Relaxed structures from a DFT study of the gas-phase protolysis W(CH3)6 + HCOOH → W(HCOO)(CH3)5 + CH4

They can include metastable forms and fragments. Learned potentials proposed many of the starting structures.

A free molecule (6 C, 16 H, 2 O and 1 W atoms, singlet), relaxed in ωB97X-D3(BJ):
25
pbc="F F F"
W 0.02 0.095 -0.023
C 0.3 2.179 0.273
H -0.412 2.659 -0.423
H 1.319 2.38 -0.104
H 0.188 2.623 1.268
C -0.454 -1.85 0.846
H -1.466 -1.912 1.266
H 0.276 -2.192 1.59
H -0.397 -2.513 -0.037
C -1.87 -0.298 -0.905
H -1.848 -1.005 -1.746
H -2.601 -0.619 -0.153
H -2.184 0.691 -1.288
C 1.885 -0.901 -0.207
H 2.171 -1.387 0.734
H 1.946 -1.613 -1.041
H 2.597 -0.077 -0.398
C 0.458 0.408 -2.11
H 0.412 -0.534 -2.678
H 1.467 0.831 -2.239
H -0.261 1.11 -2.561
O 0.763 0.233 2.096
C -0.393 0.487 2.528
H -0.572 0.634 3.61
O -1.343 0.571 1.703

The reactants' complex (7 C, 20 H, 2 O and 1 W atoms, singlet), relaxed in ωB97X-D3(BJ):
30
pbc="F F F"
W -0.411 -0.109 -0.126
C -0.2 -2.231 -0.409
H -0.467 -2.472 -1.45
H 0.804 -2.624 -0.205
H -0.919 -2.745 0.249
C -1.452 0.709 1.556
H -2.127 1.468 1.118
H -0.863 1.186 2.347
H -2.082 -0.083 1.996
C 0.829 -0.761 1.604
H 1.072 0.035 2.325
H 1.74 -1.344 1.391
H 0.145 -1.444 2.136
C 1.558 -0.322 -1.143
H 2.056 0.628 -1.391
H 2.295 -1.008 -0.695
H 1.273 -0.768 -2.112
C -2.377 -0.741 -0.748
H -3.016 0.158 -0.775
H -2.383 -1.188 -1.753
H -2.834 -1.457 -0.049
C -0.568 1.24 -1.782
H -0.843 0.661 -2.679
H 0.291 1.881 -2.011
H -1.427 1.888 -1.525
O 0.683 1.968 0.494
C 1.813 2.253 0.84
H 2.103 3.29 1.082
O 2.816 1.414 0.972
H 2.492 0.518 0.743
